La2Pd3Al2 [Cmcm] was studied in r2SCAN, where its reflectance at a wavelength of 450 nm equals 47 %, its reflectance at a wavelength of 550 nm equals 48 %, its reflectance at a wavelength of 633 nm equals 51 % and its reflectance at a wavelength of 650 nm equals 53 %.
Within r2SCAN, AuPd4Pt [P4/mmm] is found to have a reflectance at a wavelength of 450 nm of 64 %, a reflectance at a wavelength of 550 nm of 69 %, a reflectance at a wavelength of 633 nm of 72 % and a reflectance at a wavelength of 650 nm of 72 %.